First-principles data

formula & system & theory & remark & C_Q (e²qQ/h) of ⁷¹Ga [MHz] \\
\hline
InGaZnO₄ (amorphous, low density, 4.75 g/cm³) & Ga atom (bonded to 5 O; 3.14 Å from the defect) at an O vacancy holding one H (charge -1; as H on metal; the missing O was bonded to 1 In, 1 Ga and 2 Zn; nearest metals Zn at 1.7 Å, Ga at 2.0 Å, Zn at 2.3 Å, In at 2.5 Å and Zn at 3.2 Å) & LAK on r²SCAN geometries & such values missed their lab check; a learned potential made the glass; it may ionize in a larger cell; metals trap two of the electrons, and in HSE06 such forms are almost never as stable as charge +1; the sign means little, as η is near 1 & -12.8 \\